Computed values

| crystal | space group | case | theory | remark | result |
|---|---|---|---|---|---|
| platinum dibismuthide (PtBi$_2$) | P31m, trigonal | point defect $\mathrm{Pd_{Pt}}$, 1 out of 9 | GGA-PBE | doubtful: the average over energy may be far from the value at the Fermi level itself, and can even change the other way | density of states within about 0.4 eV of the Fermi level 0.436 states/eV per atom |
| PtNiSi2 | Pmn21 | - | LAK | - | density of states within about 0.4 eV of the Fermi level 0.276 states/eV per atom |
| Ti$_3$CN$_2$ | P2$_1$/m, monoclinic | point defect $\mathrm{B_{N}}$ (site 1 of 2), 25% B-doped | SCAN | - | density of states within about 0.4 eV of the Fermi level 0.275 states/eV per atom |
| CoGa$_3$ intermetallic | P4$_2$/mnm, tetragonal | - | GGA-PBEsol | - | density of states within about 0.4 eV of the Fermi level 0.348 states/eV per atom |
| InAl$_3$C$_3$ (indium aluminum carbide) | P$\bar{6}$m2, hexagonal | point defect $\mathrm{Pb_{In}}$, 1 out of 4 | r²SCAN | - | density of states within about 0.4 eV of the Fermi level 0.233 states/eV per atom |
| Ag5Cu2Al5 | P3m1 | - | r²SCAN | - | density of states within about 0.4 eV of the Fermi level 0.329 states/eV per atom |
| NbTiS$_4$ (niobium titanium sulfide) | P$\bar{6}$m2, hexagonal | point defect $\mathrm{Nb_{Ti}}^{0}$, supercell of 24 atoms | LAK | doubtful: the cells may differ in a second way, such as a distortion that only some of them made, so their differences needn't come from the stated change | density of states within about 0.4 eV of the Fermi level 0.577 states/eV per atom |
| ZrTa$_4$C$_5$ (zirconium tantalum carbide) | R$\bar{3}$m, rhombohedral | - | r²SCAN | - | density of states within about 0.4 eV of the Fermi level 0.275 states/eV per atom |
| ReWMo2P4I4 | Pm | - | r²SCAN+D3(BJ) | - | density of states within about 0.4 eV of the Fermi level 0.514 states/eV per atom |
| ordered Si$_{1.5}$Ge$_{0.5}$C | Imm2, orthorhombic | point defect $\mathrm{N_{C}}$, 10% N-doped | r²SCAN+rVV10 | - | density of states within about 0.4 eV of the Fermi level 0.085 states/eV per atom |
| indium antimonide (InSb) | Cmcm, orthorhombic | point defect $\mathrm{Zn_{In}}$ (next to 6 Sb), 1 out of 12 | WC | - | density of states within about 0.4 eV of the Fermi level 0.400 states/eV per atom |
| gray antimony (Sb) | - | point defect $\mathrm{Pb_{Sb}}$, doped with 12.5% lead and biaxially strained by -1% in the (0001) plane | GGA-PBE | - | density of states within about 0.4 eV of the Fermi level 0.334 states/eV per atom |
| MgCdTe2 | P4/mmm | - | GGA-PBE | - | density of states within about 0.4 eV of the Fermi level 0.196 states/eV per atom |
| TiMo$_3$S$_8$ (titanium molybdenum sulfide) | P$\bar{6}$m2, hexagonal | - | r²SCAN | - | density of states within about 0.4 eV of the Fermi level 0.128 states/eV per atom |
| Ti$_2$GaC MAX phase | - | - | DFT-LDA | - | density of states within about 0.4 eV of the Fermi level 0.383 states/eV per atom |
| SnO | - | Sb substituting for Sn in a sheet, 25% Sb | GGA-PBE | - | density of states within about 0.4 eV of the Fermi level 0.516 states/eV per atom |
| SrAg4AsSb | R3m | neutral Ag-on-As antisite, 28-atom cell | r²SCAN | - | density of states within about 0.4 eV of the Fermi level 0.213 states/eV per atom |
| PtPdGeSi | Pmc21 | neutral Pt vacancy, 32-atom cell | GGA-PBE | - | density of states within about 0.4 eV of the Fermi level 0.278 states/eV per atom |
| ThCr2Si2-type BaCo$_2$As$_2$ | I4/mmm, tetragonal | point defect $\mathrm{Zn_{Co}}$, 25% Zn-doped | r²SCAN | - | density of states within about 0.4 eV of the Fermi level 0.600 states/eV per atom; spin polarisation near the Fermi level -14.62 %; net spin moment of the cell 4.428 μB; largest spin moment on one atom 1.524 μB |
| Co3Cu | P-6m2 | Ni substituting for Co (next to 12 Co), 16.7% Ni | r²SCAN | - | density of states within about 0.4 eV of the Fermi level 0.845 states/eV per atom; spin polarisation near the Fermi level -66.89 %; net spin moment of the cell 9.679 μB; largest spin moment on one atom 1.957 μB |
| ordered WS$_{0.75}$Te$_{1.25}$ | Pm, monoclinic | point defect $\mathrm{Ta_{W}}$ (site 3 of 4), 12.5% Ta-doped | r²SCAN+D3(BJ) | - | density of states within about 0.4 eV of the Fermi level 0.293 states/eV per atom |
| ordered Si$_{3.5}$Ge$_{0.5}$C$_3$ | Cm, monoclinic | point defect $\mathrm{Al_{Si}}$ (site 2 of 7), 14.3% Al-doped | optB88-vdW | doubtful | density of states within about 0.4 eV of the Fermi level 0.106 states/eV per atom |
| Ge$_2$Si$_3$C$_3$Sn$_2$ | R3m, rhombohedral | point defect $\mathrm{Bi_{Sn}}$ (3-fold site), 1 out of 8 | r²SCAN | - | density of states within about 0.4 eV of the Fermi level 0.103 states/eV per atom |
| InGa$_2$As$_2$Sb | P3m1, trigonal | point defect $\mathrm{Te_{Sb}}$, 1 out of 4 | DFT-LDA | - | density of states within about 0.4 eV of the Fermi level 0.132 states/eV per atom |